Simulation summary

With r2SCAN, we obtain for Co2Al2Ga (P-3m1, trigonal) an atomic volume of 13 Å³ per atom.
Calculations on AgAuIn4 (P-3m1, trigonal) (superlattice with 2/2 periodicity) with HSE12s yield an atomic volume of 23 Å³ per atom.